DFT results

At the r2SCAN+rVV10 level, an F atom (bonded to P of the surface; one of 2 alike) of reacted NF3 (split into N (on In and P), 2 × F (on P) and F (on In)) on bare InP (110) substrate (coverage 0.68 per nm²) (remark: other products may be lower) shows a r(F_ads–P_surf) of 1.63 Å and a Δz above the uppermost heavy atom of the adsorbate-free surface of 0.7 Å.